First-principles data

HSE06 predicts that Pt5Cu (P-62m) (+5.4% shear strain between [0001] and [1-100]) has a density of states within about 0.2 eV of the Fermi level of 1.167 states/eV per atom, an energy relative to the unstrained cell of 4.258 meV/atom and a shear stress of 1.541 GPa.

r²SCAN gives cubic V3Si (shear strain of +2.25% between the [110] and [001] directions) a density of states within about 0.2 eV of the Fermi level of 1.405 states/eV per atom, an energy relative to the unstrained cell of 1.100 meV/atom and a shear stress of 1.456 GPa.

PBEsol predicts that the yttrium silicide YSi2 (C2/m) has a density of states within about 0.2 eV of the Fermi level of 0.221 states/eV per atom, a shear modulus (Hill average) of 59.27 GPa, a Young's modulus (Hill average) of 147.3 GPa, an energy relative to the I41/amd structure of -17.35 meV/atom, a Poisson's ratio (Hill average) of 0.243 and a longitudinal speed of sound in a polycrystal of 6.459 km/s.

rMS-RPBEl gives the hafnium titanium vanadium silicide HfTiV2Si4 (Pmmm) a density of states within about 0.2 eV of the Fermi level of 0.627 states/eV per atom.

PBEsol predicts that the iron aluminum silicide Fe3Al2Si (P-3m1) (ε_biax = +2% in the (0001) plane) has a density of states within about 0.2 eV of the Fermi level of 0.919 states/eV per atom, a spin polarisation near the Fermi level of -40.86 %, a largest spin moment on one atom of 0.412 μB and a mean in-plane stress, positive in tension of 8.992 GPa.

PBEsol gives the Fe-Ni-Pd compound Fe2NiPd (P4/mmm) a density of states within about 0.2 eV of the Fermi level of 0.616 states/eV per atom, a spin polarisation near the Fermi level of -47.69 %, a shear modulus (Hill average) of 95.76 GPa, a Young's modulus (Hill average) of 248.3 GPa, an elastic constant C11 of 270.4 GPa and an elastic constant C12 of 183.2 GPa.

rev-vdW-DF2 gives rutile TaO2 a density of states within about 0.2 eV of the Fermi level of 0.410 states/eV per atom.

PBEsol gives the Au-In-Sn compound Au2In2Sn (P-3m1) (remark: doubtful: the k-mesh, or the interpolation on it, may be too coarse) a density of states within about 0.2 eV of the Fermi level of 0.377 states/eV per atom.